First-principles data

Within MACE-MPA-0 (machine-learned potential), Cu4MnNiGe2S8 in Amm2 is found to have a transverse speed of sound in a polycrystal of 2.498 km/s and an elastic Debye temperature of 314.9 K.
Within PET-OMAD-S (machine-learned potential), In8Se in I4/mmm (remark: doubtful: the cell is unstable against strain in DFT) is found to have an elastic constant C11 of 34.04 GPa, an elastic constant C12 of 44.13 GPa, an elastic constant C13 of 33.74 GPa, an elastic constant C33 of 46.29 GPa and an elastic constant C44 of 8.62 GPa.
Within r2SCAN+rVV10, Mg2MnI4Br2 in C2/m is found to have an energy of formation of -1.5 eV/atom.
Within LDA, a sheet of Ca2In2S5 in P-3m1 (1 layer) is found to have an electron affinity of 4.9 eV.
TaTi3Mo2 in P4/mmm was studied in r2SCAN+SOC, where its density of states within about 0.4 eV of the Fermi level equals 1.379 states/eV per atom.
Ga substituting for Ge (9-fold site) in Ta10Ge5Si in I422 (20% Ga) was studied in WC, where its density of states within about 0.4 eV of the Fermi level equals 0.322 states/eV per atom.
A Cl dopant on an O site in Y4O in Pm-3m (1 out of 8) was studied in r2SCAN, where its lattice constant a equals 5.023 Å, its mean distance from the doped site to its 6 nearest neighbours equals 2.759 Å and its change in volume per atom equals 3.465 %.
Within r2SCAN, ordered Mg0.25Hg0.75S in P-43m is found to have a mean electron mass of 0.10 m_e.
Within r2SCAN+SOC, BaZnSe2 in P4_2/m (remark: doubtful) is found to have a hole mass (harmonic mean over directions) of 0.709 m_e.
A Li dopant on an Au site in SrAuSi in P-6m2 (1 out of 8) was studied in LDA (remark: doubtful: it includes the strain energy of another functional's geometry), where its substitution energy equals 1.3 eV.
Ba2CaPd3O6 in Fmmm was studied in RS-DDH, where its calculated widest gap near the Fermi level equals 3.398 eV and its calculated gap between filled and empty levels equals 3.398 eV.
LaYCu2O4 (11-20) in P-3m1 (9.2 Å thick film) was studied in HISS+SOC (remark: doubtful: it includes the strain energy of another functional's geometry), where its surface energy equals 0.9 J/m2.
Within vdW-DF3-opt1, Cs2AgPbBr3Cl3 in Fmm2 is found to have a density of states within about 0.4 eV of the Fermi level of 0.167 states/eV per atom.
A (110) film of Ca2Sn2AsP (thickness ≈ 12 Å, Ba substituted for the outermost Ca) was studied in HISS+SOC, where its calculated band gap equals 0.0 eV.
A Zn dopant on a B site in LiBC4N4 in P-43m (1 out of 4) was studied in r2SCAN, where its net spin moment of the cell equals 1 μB and its largest spin moment on one atom equals 0.108 μB.
A neutral Ge vacancy (site 1 of 2) in TiGe3O8 in P2/m (48-atom supercell) was studied in SCAN (remark: doubtful: the moment doesn't fit the electron count, so bands are partly filled on this k-mesh), where its calculated widest gap near the Fermi level equals 1.688 eV and its calculated gap between filled and empty levels equals 0.000 eV.
Rb4IrO4 (010) in C2/m (12.9 Å thick film) was studied in HSE03, where its electron affinity equals 2.3 eV.
Within LDA, wolframite-type ScTaO4 (110) (11.0 Å thick film) is found to have a calculated band gap of 3.3 eV.
Ba2NiBiO6 in I4/mmm was studied in PBEsol, where its calculated band gap equals 0.0 eV.
Within rVV10, PuNTe in P4/nmm is found to have a lattice constant a of 3.976 Å and a lattice constant c of 7.751 Å.
Within HSE12, the (010) surface of Ta2Se3 in P21/m (8.4 Å film) (remark: doubtful: it includes the strain energy of another functional's geometry) is found to have a surface energy of 0.9 J/m2.
Within MS2, ordered Ga0.4Al0.6Sb in Cm (remark: doubtful: it includes the strain energy of another functional's geometry) is found to have an energy of formation of -0.2 eV/atom.
Within HSE06, the (101) surface of Mg2Zr2Zn in I4/mmm (9.3 Å film) is found to have a calculated band gap of 0.0 eV.
SrHgPb in Cmc2_1 was studied in HSE06, where its density of states within about 0.4 eV of the Fermi level equals 0.182 states/eV per atom.
A Zr dopant on a Nb site (site 2 of 2) in MnNb2S4Se2 in P3m1 (1 out of 8) was studied in r2SCAN+rVV10 (remark: not the ground state), where its density of states within about 0.4 eV of the Fermi level equals 0.366 states/eV per atom, its spin polarisation near the Fermi level equals 8.41 %, its net spin moment of the cell equals 17.65 μB and its largest spin moment on one atom equals 3.412 μB.
The (10-10) surface of La6AlSb2 in P-62m (7.3 Å film) was studied in PBEsol, where its surface energy equals 1.0 J/m2.
The (001) surface of Ag3Sn4 in C2/m (5.5 Å film) was studied in r2SCAN, where its work function equals 4.4 eV.
Within EV93, a Se dopant on a Ga site in zinc-blende GaP in F-43m (1 out of 16) is found to have a net spin moment of the cell of 0.993 μB and a largest spin moment on one atom of 0.231 μB.
A Mn dopant on a Ti site in MAX-phase Ti2GaN (1 out of 16) was studied in r2SCAN, where its substitution energy equals 1.9 eV.
Within r2SCAN, Sc3RuPt2 in P4/mmm is found to have a density of states within about 0.4 eV of the Fermi level of 0.396 states/eV per atom.
MgVN2 (11-20) in R-3m (8.7 Å thick film) was studied in PBEsol, where its surface energy equals 2.1 J/m2.
Within r2SCAN, a neutral Fe vacancy in Ba3Fe3Si2TaO14 in P321 (46-atom supercell) (remark: not the ground state) is found to have a net spin moment of the cell of 22 μB and a largest spin moment on one atom of 3.923 μB.